Simulation summary

At the DSH level, AlO (aluminum(II) oxide) [No. 71] shows a theoretical VBM–CBM gap of 3.44 eV.
At the PBE0 level, B₂NP [No. 115] shows a theoretical VBM–CBM gap of 2.12 eV.